Computed values

According to DFT (PBEsol), gallium antimonide(110) (t_film = 4.3 Å) has an electron affinity of 3.92 eV. As measured, it has an electron affinity of 4.06 eV (single crystal, (110) face, photoelectric threshold minus gap).

According to DFT (PBEsol), Co on the Pt site (next to 6 Cu and 6 Pt) in Pt5Cu3Al2 [C2/m] (substituted fraction x = 1/15) has an a of 4.790 Å, a lattice parameter b of 13.81 Å, a c lattice constant of 4.438 Å, a mean distance between the dopant and its 12 nearest neighbours of 2.632 Å and an atomic volume change ΔΩ/Ω0 of -1.116 %.